Simulation summary

Compound; Symmetry; Functional; Result
ZrBrCl; Pnma; r2SCAN+D3; formation energy -1.76 eV per atom
BiAuSCl2; Cmcm, orthorhombic; HSE06; calculated minimum direct energy gap 2.16 eV